DFT results

RPBE gives bulk diffusion of Ti in fcc Rh (remark: the same calculation in r2SCAN missed its lab check) an E$_{m}$ of the Ti–vacancy complex on Rh sites of 1.84 eV.